At the r2SCAN+D3(BJ) level, ordered Hf0.5Zr0.5I2Cl [C2] (biaxially strained by -1% in the (001) plane) shows a cell volume per atom of 34.8 Å³ per atom.
At the SevenNet-0 (machine-learned potential) level, Ga4Al2As3Bi3 [P3m1] shows a cell volume per atom of 28.1 Å³ per atom.
According to r²SCAN, Pd8Fe [I4/mmm] (spin-restricted) has a cell volume per atom of 14.5 Å³ per atom.
According to rVV10, Ge6H22N2O6P2 [P21/c] has a cell volume per atom of 12.5 Å³ per atom.
At the GGA-PBEsol level, ZrCuNaO3 [Cmcm] shows a cell volume per atom of 13.8 Å³ per atom.
At the r²SCAN level, RuNiF6 [P312] (uniaxial strain ∥ [1-100]: -1%) shows a cell volume per atom of 11.6 Å³ per atom.
At the HSEsol level, Mg2RhAl3 [R-3m] (at 10 GPa) shows a cell volume per atom of 15.1 Å³ per atom.
According to HSE12s, Mg5RhAg [P4/mmm] has a cell volume per atom of 19.8 Å³ per atom.